an O vacancy with added H near the interface of amorphous HfO2 on monolayer WSe2 (2.0 Å into the amorphous HfO2 from interface 1) was studied in r2SCAN+rVV10 (remark: one site in one model; the defect moves or rebonds away from this site; includes a wider rearrangement of the stack; a lower structure may be missing; the passivant doesn't stay bonded at the defect; a nearby site is lower; a lower state of another sort isn't counted; an unsure charge correction; not checked against measurements), where its binding energy (positive if bound) relative to a free H atom (Fermi level at the VBM of monolayer WSe2) equals 3.20 eV.
Within LAK on r2SCAN geometries, a Zn atom (bonded to 4 O at 1.90 to 2.13 Å) in low-density amorphous InGaZnO4 (5.24 g/cm³) (defect-free, quenched sample 6) (remark: such values missed their lab check; a learned potential made the glass) is found to have a quadrupole coupling C_Q of ⁶⁷Zn of 27.0 MHz.